CaZn2Bi2 (space group P-3m1) by r2SCAN+rVV10 -> calculated band gap 0.0 eV
Li5PrO4 (space group C2/m) by hybrid DFT (HSE06) (remark: 4f levels left out) -> calculated band gap 5.4 eV
PaAl3 (space group I4/mmm) by DFT (r2SCAN) -> calculated band gap 0.0 eV
PaUTiO6 (space group P-1) by DFT (r2SCAN) -> calculated band gap 0.1 eV